crystal & symmetry & case & functional & phonon frequency below which 50% of the heat is carried [cm-1] & phonon frequency below which 90% of the heat is carried [cm-1] \\
\hline
scheelite-type SrMoO4 & I41/a & at 300 K & DFT (r2SCAN) & 65 & 192 \\
orthorhombic zinc monoantimonide & - & at a temperature of 300 K & DFT (r2SCAN) & 28 & 52 \\